Calculated properties

* Mg2VCl6 in C2/m: the RPA on the spins' coupling (on r²SCAN+U's orbitals) (remark: too small to rank the orders) RPA ferromagnetic stabilization energy -1 meV per magnetic atom